Computed values

With r2SCAN on r2SCAN+rVV10 geometries, we obtain for a C atom (bonded to H, 2 C and Co, and to Mo of the surface; one of 2 alike) of intact adsorbed CoCp2 on bare (110)-oriented molybdenum surface (coverage 0.89 per nm²) (remark: partly dissociated, with a bond stretched by over 18%) a Q_Bader of C (ground state) of -0.17 e, a Bader charge on C in the core-hole state, including the charge of the hole of -1.18 e, a Bader electrons gained by the adsorbate upon core-hole creation (overestimates the charge transfer) of 0.87 and a range of initial-state C 1s core-level shifts among like atoms (max − min) of 0.13 eV.
Calculations on a C atom (bonded to 3 H and Ga, and to W of the surface; one of 2 alike) of intact adsorbed GaMe3 on bare (110)-oriented tungsten surface (coverage 0.88 per nm²) with r2SCAN on r2SCAN+rVV10 geometries (remark: at best metastable, as a reacted form is lower) yield a Q_Bader of C (ground state) of -0.50 e, a Bader charge on C in the core-hole state, including the charge of the hole of -1.27 e, a Bader electrons gained by the adsorbate upon core-hole creation (overestimates the charge transfer) of 0.55 and a range of initial-state C 1s core-level shifts among like atoms (max − min) of 0.17 eV.
With r2SCAN on r2SCAN+rVV10 geometries, we obtain for a C atom (bonded to 2 H, N and C; C-N 1.45 Å, C-C 1.53 Å) of intact adsorbed Zr(NEtMe)4 on bare (0001)-oriented ruthenium surface (coverage 0.63 per nm²) (remark: the hole is probably overscreened in this small cell; a charge-transfer final state, so the main line may lie higher) a Bader charge on C in the core-hole state, including the charge of the hole of -0.71 e and a Bader electrons gained by the adsorbate upon core-hole creation (overestimates the charge transfer) of 0.64.
Calculations on a C atom (bonded to H and 2 C, and to Si of the surface) of intact adsorbed Pt(MeCp)Me3 on pristine β-Si₃N₄(0001) (coverage 0.67 per nm²) with r2SCAN on r2SCAN+rVV10 geometries (remark: the surface is metastable, as it has a lower form; partly dissociated, with a bond stretched by over 18%; at best metastable, as a reacted form is lower) yield a Q_Bader of C (ground state) of -0.60 e, a Bader charge on C in the core-hole state, including the charge of the hole of -1.42 e and a Bader electrons gained by the adsorbate upon core-hole creation (overestimates the charge transfer) of 0.23.
With r2SCAN on r2SCAN+rVV10 geometries, we obtain for a C atom (bonded to 3 H and Si) of intact adsorbed SiMe(NMe2)3 on bare (111)-oriented copper surface (coverage 1.14 per nm²) (remark: the hole is probably overscreened in this small cell) a Bader charge on C in the core-hole state, including the charge of the hole of -1.47 e and a Bader electrons gained by the adsorbate upon core-hole creation (overestimates the charge transfer) of 0.43.
With r2SCAN on r2SCAN+rVV10 geometries, we obtain for a C atom (bonded to 3 H and C; one of 3 alike) of intact adsorbed AlEt3 on Si(100)-(2×1), with one F on each dimer atom (coverage 0.85 per nm²) (remark: at best metastable, as a reacted form is lower) a Q_Bader of C (ground state) of -0.03 e, a Bader charge on C in the core-hole state, including the charge of the hole of -1.10 e, a Bader electrons gained by the adsorbate upon core-hole creation (overestimates the charge transfer) of 0.08 and a range of initial-state C 1s core-level shifts among like atoms (max − min) of 0.23 eV.
With r2SCAN on r2SCAN+rVV10 geometries, we obtain for a C atom (in C12H33HfN4; bonded to 2 H, N and C; C-N 1.48 Å, C-C 1.51 Å) of reacted Hf(NEtMe)4 (turned into C12H33HfN4 (with H from the slab, on O)) on amorphous HfO2 with 6.7 OH per nm² (coverage 0.42 per nm²) (remark: one small patch, and a learned potential made the glass; other products may be lower) a Q_Bader of C (ground state) of 0.40 e, a Bader charge on C in the core-hole state, including the charge of the hole of -0.76 e and a Bader electrons gained by the adsorbate upon core-hole creation (overestimates the charge transfer) of 0.06.
With DFT (r2SCAN), we obtain for Be incorporated on the Si sublattice next to Ti incorporated on the Si sublattice (Be_Si–Ti_Si) in 4H-SiC (4H polytype, charge -2, on the Si site with 4 C at 1.89 to 1.90 Å and the Si site with 4 C at 1.88 to 1.89 Å, atom: C with 2 Si at 1.81 Å, 1 Be at 1.91 Å and 1 Ti at 1.93 Å, 1.9 Å from the defect) a QTAIM atomic charge of C in the ground state of -2.43 e and a change in C Bader charge relative to the perfect crystal of 0.30 e.
With r2SCAN on r2SCAN+rVV10 geometries, we obtain for a C atom (bonded to H, N and C; one of 2 alike) of intact adsorbed pyridine on hydroxylated (0001) surface of hexagonal La₂O₃ with 10.0 OH groups per nm² (coverage 0.83 per nm²) (remark: one of several forms of this termination; the surface is metastable, as it has a lower form; a little less sure, as it converged slowly) a Bader charge on C in the core-hole state, including the charge of the hole of -0.71 e and a Bader electrons gained by the adsorbate upon core-hole creation (overestimates the charge transfer) of 0.13.
Calculations on a C atom (in a molecule with no bond to the surface; bonded to 3 H and C) of intact adsorbed Si(nPr)(OMe)3 on silylated SiO₂ (α-cristobalite, (101) face) with 2.4 –OSi(CH₃)₃ and 2.4 residual OH per nm² (coverage 0.61 per nm²) with r2SCAN on r2SCAN+rVV10 geometries (remark: one of several forms of this termination) yield a Q_Bader of C (ground state) of 0.07 e, a Bader charge on C in the core-hole state, including the charge of the hole of -1.09 e and a Bader electrons gained by the adsorbate upon core-hole creation (overestimates the charge transfer) of 0.04.
With r2SCAN on r2SCAN+rVV10 geometries, we obtain for a C atom (bonded to H, O and C, and to O of the surface) of intact adsorbed butanal on hydroxylated m-ZrO₂(1̄11) slab with 4.5 bridge-bonded OH per nm² of surface (coverage 0.75 per nm²) (remark: a bond of the surface opens) a Q_Bader of C (ground state) of 1.05 e, a Bader charge on C in the core-hole state, including the charge of the hole of -0.04 e and a Bader electrons gained by the adsorbate upon core-hole creation (overestimates the charge transfer) of 0.57.